Computed values

## W in Im-3m, Si migration by the vacancy mechanism, on W's site, paired with a vacancy of W
optB86b-vdW on r2SCAN geometries results
remark: not checked against measurements
migration barrier in all three dimensions: 1.82 eV
energy of the highest solute–vacancy exchange transition state above the lowest-energy solute–vacancy pair: 0.23 eV
solute–vacancy binding energy (positive = attractive): 0.28 eV

## interstitial H in amorphous In2O3, Fermi level at the conduction band minimum, against ½H2
HISS results
remark: a learned potential made the glass; the activation energy is too high, to judge by measurements
σ over samples of min E_f + Em (long-range), charge +1: 0.06 eV

## near-interface O vacancy with N incorporated in an amorphous Al₂O₃/bixbyite In₂O₃(001) stack, 2.4 Å inside the bixbyite In₂O₃ layer, measured from interface 1
HSE results
remark: one site in one model; shallow levels aren't counted
most stable charge state for EF at the bixbyite In₂O₃ VBM: 3 e
thermodynamically stable charge state q at EF = Ec of bixbyite In₂O₃: -1 e

## Ru(cymene)(chd) adsorbed on Ru(10-11), chd: 1,3-cyclohexadiene, cymene: p-cymene
detailed balance with unit sticking on optB88-vdW//rev-vdW-DF2 results
remark: the same calculation in rev-vdW-DF2 missed its lab check on binding energies
base-10 logarithm of the desorption rate constant in s⁻¹ at 200 °C: -2.4
base-10 logarithm of the desorption rate constant in s⁻¹ at 300 °C: 1.3
base-10 logarithm of the desorption rate constant in s⁻¹ at 400 °C: 3.8

## monoclinic hafnium oxide, F_O–Vac_O pair, defect charge -2, S = 1/2, O positions (4 × Hf, d_avg = 2.20 Å) and (3 × Hf, d_avg = 2.08 Å), ~C1 point symmetry
HSE results
N↑ − N↓ summed over all F atoms: 0.00 electrons
N↑ − N↓ summed over all Hf atoms: 0.68 electrons
N↑ − N↓ summed over all O atoms: 0.32 electrons

## *CH₃OH + *Cl → *CH₃O + *HCl on Ir(111)
rev-vdW-DF2 results
TS O···H distance (bond cleavage): 3.49 Å
H···Cl distance in the TS geometry (bond making): 1.31 Å
ν_imag of the transition state (magnitude, slab frozen): 140 1/cm
net Bader charge of the adsorbate at the transition state: -0.27 e
ZPE correction to Ea,fwd: -0.17 eV

## gas-phase dissociation RhCp(C2H4)2 → Rh(C2H4)2 + Cp
PBE0-D3(BJ)//ωB97X-D3(BJ) results
remark: not checked against measurements
bond dissociation energy at 0 K: 3.35 eV

## Si(100)-p(2×2) (clean, buckled dimers), surface Si atom (bonded to 3 Si, and to N of the adsorbate; 0.2 Å below the adsorbate-free surface's top heavy atom) beside reacted SiH3(NMe2) (split into SiH3 (on Si) and C2H6N (on Si)), adsorbed at a surface density of 0.85 × 10¹⁴ per cm²
r2SCAN+rVV10 results
remark: other products may be lower
shortest Si–Si bond length: 2.36 Å
max. Si-Si bond distance: 2.41 Å
r(Si_surf–N_ads): 1.73 Å

## aqueous [Sr(OH)2(H2O)6], distorted square antiprismatic, singlet
ωB97M-V/SMD//B3LYP-D4 with no outer waters results
Sr–OH Wiberg bond index: 0.07
greatest Sr–Ow Wiberg index among the water ligands: 0.05

## cation-deficient wurtzite Al₀.₆₇Sc₀.₃₃N with 2.08% of cation sites vacant to compensate Hf on 6.25% of cation sites, cell and ions relaxed to zero stress, single Al₂₈Sc₁₆Hf₃N₄₈ SQS cell
GGA-PBEsol results
open-circuit longitudinal sound velocity along the c axis: 7.56 km s⁻¹

## reaction of Ir(CH₂CHCH₂)(CO)₃ with N₂H₄ to form Ir(NH₂NH)(CO)₃ and CH₃CHCH₂ in the gas phase
r2SCAN-D4//ωB97X-D3(BJ) results
remark: the same calculation in ωB97M-V missed its lab check on transition metals' reaction enthalpies
heat of reaction ΔH at 298 K: 16.4 kJ mol⁻¹

## niobium trialuminide in I4/mmm, atomic site-swapping disorder, D0₂₂-type, degree of long-range order 0.50 on a scale from 0 (random) to 1 (ordered), no phonons, directionally averaged
PBEsol + Kubo-Greenwood results
remark: not checked against measurements; unreliable and perhaps mostly an artifact, as the method gives even the perfect crystal a sizable resistivity; the host has few or slow carriers, so it may be off severalfold; a cell changed shape, which a film might not allow
residual resistivity ρ0: 160 μΩ cm